The band of the Si-O stretch of OH bonded to Hf and Si (one mode per cell) at the reacting site after the step Hf-O-H* + TiCl4 → Hf-O-TiCl3* + HCl (earlier: HfCl4 binds at O-H and loses Cl as HCl, then H2O replaces the grafted group's Cl with OH, releasing HCl (three times)) on α-cristobalite SiO₂(101) surface with 4.9 single silanol groups per nm² (1.6 nm² supercell) was studied in r2SCAN+rVV10 (remark: such values missed their lab check in r2SCAN+rVV10; the product may have lower forms; less sure, as it couples to atoms that were held), where its harmonic vibrational frequency equals 819 1/cm and its harmonic frequency ω of the deuterated analog (D for H) equals 792 1/cm.